Cd5Hg2S6Se (space group Imm2) was studied in GW (G0W0@r2SCAN), where its calculated band gap equals 1.0 eV.
Within r2SCAN, K2ScTlI6 (space group R3) is found to have a static permittivity of 10.